| Formula | Symmetry | System | Theory | Remark | Result |
|---|---|---|---|---|---|
| amorphous In-Ga-Zn oxide (In:Ga:Zn = 2:1:3) | - | O atom (bonded to 1 In, 1 Ga and 1 Zn; to 2 In, 1 Ga and 1 Zn without the defect; 2.98 Å from the defect) at an O vacancy (charge +2; the missing O was bonded to 2 In and 1 Zn; nearest metals Zn at 2.4 Å, Zn at 2.6 Å, In at 2.7 Å, In at 3.0 Å and In at 3.1 Å) | r2SCAN | not checked against measurements; a learned potential made the glass; without the cell's charged background, about 0.2 eV higher per unit of positive charge; with the core hole its sign may differ | initial-state O 1s core-level binding energy shift relative to the O average in the defect-free film -0.18 eV; O 1s binding energy shift without final-state effects, relative to the same atom in the absence of the defect -0.23 eV |
| antipolar orthorhombic (Pbca) HfO2 with Mg on 6.25% of the cation sites and compensating vacancies on 3.12% of the O sites | - | clamped to the polar phase's (111) plane at -2% biaxial strain, in its own lowest orientation, one quasi-random Hf30Mg2O62 cell | PBEsol | not checked against measurements | shortest axis of the pseudocubic unit cell 4.974 Å; intermediate pseudo-cubic cell parameter 5.040 Å; largest of the three pseudocubic cell lengths 5.156 Å |
| HfO₂ | #29 | Ta_Hf, charge -2, spin 1/2, about C1 symmetry, nucleus: Hf with 7 O at 2.04 to 2.24 Å, 3.38 Å from the atom with the most spin | HSE06 | hardly checked against measurements for such a metal; this charge is never the stable one; the electron may be partly the host's own; the isotropic part lacks core polarization | ¹⁷⁷Hf HFC principal value Aii (lowest in magnitude) 25.6 MHz; hafnium-177 hyperfine interaction tensor eigenvalue with the middle absolute value 27.3 MHz; ¹⁷⁷Hf HFC principal value Aii (greatest in magnitude) 28.0 MHz |
| GaP | #216 | vacant Ga site at the Ga-core 30° Shockley partial dislocation, Burgers vector 1/6⟨112⟩, line along ⟨110⟩, glide plane (111), core structure: glide set, with its core atoms paired along the line, one defect per 15.4 Å of line | HSE06 on r2SCAN geometries | not checked against measurements; includes the potential of a charged line, which depends on the cell | (+2/0) transition level above the bulk valence band maximum for the defect at the dislocation core 0.75 eV; (0/-1) transition level above the bulk valence band maximum for the defect at the dislocation core 0.81 eV |
| gaseous COBr2 | - | name: carbonyl bromide | G0W0@ωB97X-D3(BJ)//ωB97X-D3(BJ) | - | BE of occupied level 1 (levels counted from the highest, degeneracies grouped) 11.0 eV; BE of occupied level 2 (levels counted from the highest, degeneracies grouped) 11.5 eV; BE of occupied level 3 (levels counted from the highest, degeneracies grouped) 11.6 eV; BE of occupied level 4 (levels counted from the highest, degeneracies grouped) 11.9 eV; BE of occupied level 5 (levels counted from the highest, degeneracies grouped) 12.3 eV; BE of occupied level 6 (levels counted from the highest, degeneracies grouped) 16.0 eV |
| SiH₂Cl adsorbed on (112)-oriented, Si-terminated tetragonal MoSi₂ after prior adsorption of 6.5 Br atoms/nm² | - | 1.24 nm² cell | RPBE//rev-vdW-DF2 | the same calculation in rev-vdW-DF2 missed its lab check on clean surfaces; the surface itself rearranges; the layer rearranges into a higher form than its reference, and a lower one may exist; an adsorbed state may be short-lived; the layer has a lower arrangement that the search missed | change in adsorbate binding energy from the clean surface (positive = weakened, negative = strengthened) 1.57 eV |
| AlSb | #216 | substitutional Ge on the Al site at the Sb-core 90° Shockley partial, Burgers vector 1/6⟨112⟩, line along ⟨110⟩, glide plane (111), core structure: glide set, with the double-period reconstruction, one defect per 17.5 Å of line | r2SCAN | - | Ge nearest-neighbour distance at the dislocation core (q = -2) 2.64 Å; Löwdin atomic charge of Ge at the dislocation core (defect charge state -2) -0.08 e; m_Hirshfeld(Ge) at the dislocation core, q = -2 0.01 Bohr magnetons; distance from the dislocation core center to the most stable site, q = -2 0.5 Å; ΔV/V (Voronoi) of its most favorable site in the clean core (q = -2) 2.0 % |
| reaction in water in which H₂O₂, acting with the F⁻ anion, oxidizes the Ge–Si bond of GeH(SiH₃)(OH)-SiH₃ (a molecular model of SiGe) | - | 3 further explicit waters, etchant at 1 mol/L, its parts already together, multistep oxidation | ωB97M-V/SMD//B3LYP-D4 | this method missed its lab check; the change with temperature is unreliable; ωB97M-V's barriers for Ge and SiGe are far above those from measured etch rates | Gibbs free energy barrier at 80 °C (largest rise from the reactants or any preceding minimum) 99.7 kJ mol⁻¹; log10 k (Eyring, per bond, k in s⁻¹, 80 °C, 1 M preassociated etchant) -1.9 |
| c-BN | - | Nᵢ, charge +1, D2d symmetry, atom: the defect's N, with 1 N and 2 B as neighbours | r2SCAN | - | single-atom spring constant k_max along the stiffest direction with all other atoms clamped 84.5 eV/Å²; on-site IFC (intermediate axis, other atoms fixed) 40.8 eV/Å²; on-site force constant along the softest direction (all other atoms fixed) 16.2 eV/Å² |
| a-In-Zn-O (cation ratio In:Zn = 1:2) | - | Zn atom (bonded to 4 O at 1.95 to 1.99 Å), defect-free, quenched sample 4 | LAK on r2SCAN geometries | such values missed their lab check; a learned potential made the glass | C_Q (e²qQ/h) of ⁶⁷Zn 8.0 MHz |
| freestanding (100)-oriented tetragonal Hf₀.₅Zr₀.₅O₂ (P42/nmc) thin film with a thickness of 8 cation layers | - | indexed on a 3.6 × 3.6 × 5.2 Å cell, Hf and Zr in alternate planes, with 1 × (O replaced by NH) on each face per 37 Å² cell | HSE06 on r2SCAN+rVV10 geometries | not checked against measurements; it may have no barrier to the lower form; sensitive to the arrangement of H; only metastable; the k-mesh can miss a band edge | E_vac − E_VBM averaged over both surfaces 6.46 eV; EA (average of both surfaces) 1.40 eV; calculated Eg (counting any surface states) 5.06 eV |
| W(110) slab with a p(2×1) array of O adatoms in threefold-coordinated hollows (½ monolayer) | - | Cl atom (in Cl3Ti; bonded to Ti, and to W of the surface) of the adsorbed product of the step TiCl4 → TiCl3* + Cl*, coverage 0.88 per nm² | PBEsol ΔSCF on r2SCAN+rVV10 geometries | not checked against measurements; the product may have lower forms | Cl 2p3/2 binding energy shift relative to Cl bonded to Ti in gas-phase TiCl₄ (work function of the adsorbate-free surface added) -1.90 eV |
| reactant adduct in the vapor-phase ligand-exchange step AlH₂F + BH₃ → AlH₃ + BH₂F | - | singlet | ωB97X-D3(BJ) | - | B-F bond distance (bond that forms during the reaction) 3.29 Å; Mayer bond order for the boron–fluorine bond established in the course of the reaction 0.00 |
| a-SiO₂ with 4.1 surface OH sites per nm² | - | band of the rock of CH3 bonded to Si (mixed with the motion of the slab's own bonds; the 3rd highest in wavenumber of 3 such; one mode per cell) at the reacting site after the step O-H* + SiMe3Cl → O-SiMe3* + HCl, 1.5 nm² cell | rev-vdW-DF2 | not checked against measurements; one small patch, and a learned potential made the glass; the product may have lower forms; less sure, as it couples to atoms that were held | absolute IR intensity A per cell (E-field perpendicular to the surface) 0.9 km/mol |
| alpha-GaN | - | (Be_Ga–Fᵢ) defect complex, charge 0, C1 symmetry, local vibrational mode: the 5th highest of 5, in a phonon gap | r2SCAN | its lab check passed, but had no case like this | harmonic vibrational wavenumber 355 cm-1; harmonic wavenumber after ¹⁴N → ¹⁵N isotope substitution at an N site 1.53 Å from the defect F atom 353 cm-1 |
| rutile SnO₂ | - | Hg_Sn, in its lowest form at each charge | HSE06 | the supercell may bias an open shell's anisotropy; it may have changed its form; not checked against measurements | (0/-1) charge transition level above the VBM at +2% biaxial strain in the (001) plane 1.381 eV |
| a-Ga-Zn-O (cation ratio Ga:Zn = 5:1) | - | O atom (bonded to 3 Ga; 2.71 Å from the defect) at interstitial H (charge -1; as H on metal; nearest metals Ga at 1.6 Å, Ga at 2.7 Å, Ga at 3.2 Å, Ga at 3.2 Å and Zn at 3.4 Å) | r2SCAN | such values missed their lab check; a learned potential made the glass; usually not the lowest form at this charge; includes a lasting rearrangement of the glass | ¹⁷O quadrupolar coupling constant C_Q 5.37 MHz; EFG tensor asymmetry 0.39 |
| cubic InP | #216 | (N_P–Hᵢ) defect complex, charge +1 | r2SCAN | such values missed their lab check, which had only other elements; one k-point can split like atoms by about 0.3 eV | In 3d binding-energy shift from the defect-free crystal in the initial-state approximation (average of 3 atoms 2.4 Å from the defect center) 0.48 eV; initial-state In 3d core-level binding energy shift relative to the pristine crystal for an atom 3.1 Å from the defect center 0.89 eV; P 2p binding-energy shift from the defect-free crystal in the initial-state approximation (average of 4 atoms 4.1 Å from the defect center) 0.26 eV; P 2p binding-energy shift from the defect-free crystal in the initial-state approximation (average of 3 atoms 4.2 Å from the defect center) 0.44 eV; P 2p binding-energy shift from the defect-free crystal in the initial-state approximation (average of 3 atoms 4.3 Å from the defect center) 0.16 eV |
| gaseous SnEtCl2 | - | name: dichloro(ethyl)tin | G0W0@ωB97X-D3(BJ)//ωB97X-D3(BJ) | not checked against measurements | BE of occupied level 13 (levels counted from the highest, degeneracies grouped) 16.1 eV; BE of occupied level 14 (levels counted from the highest, degeneracies grouped) 16.4 eV; BE of occupied level 15 (levels counted from the highest, degeneracies grouped) 20.9 eV; BE of occupied level 16 (levels counted from the highest, degeneracies grouped) 24.2 eV; BE of occupied level 17 (levels counted from the highest, degeneracies grouped) 24.6 eV; BE of occupied level 18 (levels counted from the highest, degeneracies grouped) 24.8 eV |
| VN | P-6m2 | F migration by the interstitial mechanism, on the way F takes a site of N and pushes that atom out, in the fastest direction, nearly isotropic, under 1 bar of F2, as if the solution stayed dilute and no compound formed | r2SCAN + harmonic transition-state theory | not checked against measurements; a lower path may have been missed | log₁₀[Φ/(atoms m⁻¹ s⁻¹)] at 100 °C -63.0; log₁₀[Φ/(atoms m⁻¹ s⁻¹)] at 400 °C -26.8; log₁₀[Φ/(atoms m⁻¹ s⁻¹)] at 800 °C -10.0 |
| CuCl(110) | - | reaction Cu* + Cl* + HCOOH(g) → Cu vacancy + Cu(HCOO)(g) + HCl(g) at a top Cu atom (originally bonded to 3 Cl), 1.60 nm² cell | HSE06-D3(BJ)//r2SCAN+rVV10 | r2SCAN+rVV10 missed its lab check on which materials etch; the whole slab distorted, so it may not be the real surface | net reaction energy per atom removed 3.68 eV |
| gaseous PMe2(NiPr2) | - | name: (diisopropylamino)dimethylphosphine | G0W0@ωB97X-D3(BJ)//ωB97X-D3(BJ) | - | BE of occupied level 7 (levels counted from the highest, degeneracies grouped) 12.8 eV; BE of occupied level 8 (levels counted from the highest, degeneracies grouped) 13.6 eV; BE of occupied level 9 (levels counted from the highest, degeneracies grouped) 14.1 eV; BE of occupied level 10 (levels counted from the highest, degeneracies grouped) 14.3 eV; BE of occupied level 11 (levels counted from the highest, degeneracies grouped) 14.6 eV; BE of occupied level 12 (levels counted from the highest, degeneracies grouped) 14.9 eV |
| CuBr(s) | F-43m | etch reaction CuBr(s) + Hacac(g) → Cu(acac)(g) + HBr(g) | ωB97M-V//r2SCAN+rVV10 | only r2SCAN+rVV10 has a lab check's verdict | net reaction energy per atom removed 2.84 eV |
| amorphous In-Ga oxide (In:Ga = 3:1) | - | In atom (bonded to 6 O; 3.79 Å from the defect) at interstitial H (charge +1; as a hydroxyl; nearest metals In at 2.4 Å, In at 2.4 Å, In at 2.8 Å, In at 2.9 Å and In at 2.9 Å) | r2SCAN | such values missed their lab check, which had only other elements; a learned potential made the glass | ¹¹⁵In C_Q -337 MHz; EFG tensor asymmetry 0.51 |
| in-plane diffusion of the Cu interstitial within the (10-13) twin boundary in WC-type TaN | - | - | r2SCAN | not checked against measurements | migration barrier along [1-210] 1.48 eV; migration barrier along [30-3-2] 6.32 eV |
| monoclinic ZrO2 | P21/c | interstitial C, net spin 1 μB at charge -1 and 0 μB at charge -2, in a metastable form at charge -1 | HISS | one charge is never the lowest (negative U); such values missed their lab check | classical (Franck-Condon) emission energy for radiative electron capture at charge -1 1.07 eV; vertical optical transition energy for electron ionization at q = -2 3.44 eV |
| fcc Ir Σ9 (114)[1-10] symmetrical tilt grain boundary with W impurity | - | substituting for Ir 2.9 Å from the boundary plane, one solute atom per 1.25 nm² | r2SCAN | this method missed its lab check | ΔE_seg (bulk Ir substitutional reference, negative = exothermic segregation) 0.01 eV |
| (OH + H)/Si(100)-(2×1) (one pair per dimer, all OH on one side of the row) | - | N atom (in a molecule with no bond to the surface; bonded to H and 2 Si; accepting an H bond from O, donating an H bond to O) of intact adsorbed SiMe3(NHSiMe3), coverage 0.85 per nm² | HSE06 ΔSCF on r2SCAN+rVV10 geometries | its lab check passed, but had no case like this; the surface is metastable, as it has a lower form | N 1s core ionization energy (relative to the vacuum level of the surface with no adsorbate, calibrated using one experimental peak) 402.38 eV |
| rhombohedral Bi₂Se₃ | - | P_Se, on the 6c site with 3 Bi neighbours at a mean 2.85 Å, with the pure elements as reservoirs | rev-vdW-DF2 with HSE06 band edges | not checked against measurements | midgap formation energy 1.43 eV; energetically most favorable charge state, Fermi level halfway between VBM and CBM -1 e |
| MgO | #225 | (B_Mg–Li_Mg) defect complex, charge +1, spin 1/2, about Cs symmetry, nucleus: O with 6 Mg at 2.09 to 2.13 Å, 2.94 Å from the atom with the most spin, mean of 2 alike | HSE06 | HSE06, which gave the structure, may spread the hole too far | ¹⁷O A-tensor eigenvalue of smallest magnitude 3.34 MHz; ¹⁷O A-tensor eigenvalue of intermediate magnitude 3.37 MHz; largest-magnitude principal value of the ¹⁷O hyperfine tensor -12.3 MHz; core-polarization contribution to the ¹⁷O isotropic hyperfine coupling constant 4.18 MHz |
| aqueous Si(OSiH₃)₃-OSiH₃ + H₃PO₄ + H₃O⁺ reaction (Si–O cleavage, SiO₂ cluster model) | - | 3 further explicit waters, etchant at 1 mol/L, its parts already together, associative path | ωB97M-V/SMD//B3LYP-D4 | this method missed its lab check | electronic energy of the reactant complex relative to the isolated reactants -37.7 kJ mol⁻¹; E_elec rel. to isolated reactants (TS1, Si-O formation, 2 × H transfer) -4.6 kJ mol⁻¹; ΔE_elec of the intermediate (adduct) vs. separated reactants -8.8 kJ mol⁻¹; electronic energy ΔE of the second TS (rupture of the Si–O bond) measured from the separated reactants -6.7 kJ mol⁻¹; electronic energy of the post-reaction complex with respect to the separated reactants -37.4 kJ mol⁻¹ |
| polar orthorhombic (Pca21) Hf0.5Zr0.5O2 with uncompensated vacancies on 3.12% of the O sites | - | (111) film at 0% biaxial strain, one quasi-random Hf16Zr16O62 cell, lowest unconstrained path found for polarization reversal in 32 formula units | LDA | not checked against measurements; a path that begins at a vacancy wasn't tried | ferroelectric switching barrier 51.7 meV per formula unit |